First-principles data

* tetragonal Fe<sub>4</sub>MnHf<sub>5</sub> (110) surface (P4/mmm, no. 123), 4.4 Å slab: r2SCAN N(E) within ~0.2 eV of E<sub>F</sub> 1.010 states/eV per atom, spin polarization near the Fermi level -44.32 %, largest on-site spin moment 3.225 μB